DFT results

compound, symmetry, case, method, remark, strain normal to the (001) plane [%]
MoSiC2, P-4m2, +2% biaxial strain in the (001) plane, DFT (PBE), -, -1.833
ordered Mg0.5Zn0.5F2, Cmmm, -0.75% biaxial strain in the (001) plane, DFT-LDA, doubtful, 0.656
KCrAs2O7, C2, -4.5% biaxial strain in the (001) plane, DFT (PBEsol), "doubtful: the cells may differ in a second way, such as a distortion that only some of them made, so their differences needn't come from the stated change", 11.38
ThPd2Si2, I4/mmm, +1.6% biaxial strain in the (001) plane, DFT (r2SCAN), -, -1.715
tetragonal ETO, -, +2.4% biaxial strain in the (001) plane, DFT-LDA, -, -1.576
Ce2GaSb4As, I4mm, -1.2% biaxial strain in the (001) plane, DFT (r2SCAN), -, 1.637
ordered MgS0.5Se0.5, P-4m2, -1% biaxial strain in the (001) plane, DFT (PBEsol), -, 1.428
ordered Hf0.5Ti0.5O2, I-4m2, -0.8% biaxial strain in the (001) plane, DFT (PBEsol), -, 1.113